SevenNet-0 (machine-learned potential) run on Cd2Bi2O7 (#12) (remark: without LO-TO splitting) finished: highest phonon wavenumber at q = 0 (without LO–TO splitting) = 629 cm^-1
SCAN run on La2V2C3 (#12) (remark: doubtful: it includes the strain energy of another functional's geometry) finished: formation energy = -0.44 eV atom⁻¹
BEEF-vdW run on HfMnRhGe (#216) (remark: doubtful: the gap is so narrow that the bands may be crossed or inverted) finished: calculated direct band gap = 0.176 eV
HSEsol run on HfTiMo2N2 (#6) finished: calculated Eg = 0.00 eV